Simulation summary

We ran DFT-LDA on triclinic Fe$_3$In$_2$Si$_3$ (#2) (remark: doubtful: it includes the strain energy of another functional's geometry) and found that its E$_{form}$ is -0.26 eV atom⁻¹. When YZnSn2 (P4/nmm) is calculated with PET-MAD-S 1.6 (machine-learned potential), the E$_{form}$ is -0.50 eV atom⁻¹. When an atomically thin sheet of trigonal Sc$_4$C$_2$F$_3$ (#164) (1 layer) is calculated with HSE06+D3(BJ) (remark: doubtful: it includes the strain energy of another functional's geometry), the E$_{form}$ is -2.23 eV atom⁻¹. When tetragonal LaIrGa$_3$ (#107) is calculated with BLYP (remark: doubtful: it includes the strain energy of another functional's geometry), the E$_{form}$ is -0.60 eV atom⁻¹. When monoclinic VOBr$_2$I (#12) is calculated with r2SCAN+D3(BJ), the E$_{form}$ is -1.37 eV atom⁻¹. When Ag7PdAl (Imm2) is calculated with LAK (remark: doubtful: it includes the strain energy of another functional's geometry), the E$_{form}$ is 0.02 eV atom⁻¹. When tetragonal BaRuIrGe$_2$ (#119) is calculated with hybrid DFT (HSE06) (remark: doubtful: it includes the strain energy of another functional's geometry), the E$_{form}$ is -0.66 eV atom⁻¹. When monoclinic NbWMo$_2$C$_2$ (#4) is calculated with SOGGA (remark: doubtful: it includes the strain energy of another functional's geometry), the E$_{form}$ is -0.30 eV atom⁻¹.